{"formula": "scheelite-type sodium perrhenate", "case": "(001) surface plane, 8.7 Å film", "xc": "PBEsol", "surface energy σ [J/m^2]": 0.2}
{"formula": "monoclinic Sr₂SiF₈", "sg": "C2/m, #12", "case": "(001) surface plane, 13.1 Å film", "xc": "r²SCAN", "surface energy σ [J/m^2]": 0.6}